{"compound": "NbSnS2Se2", "space_group": "Cm", "system": "+1.8% shear strain between [010] and [100]", "method": "r2SCAN+rVV10", "density of states within about 0.2 eV of the Fermi level [states/eV per atom]": 0.411}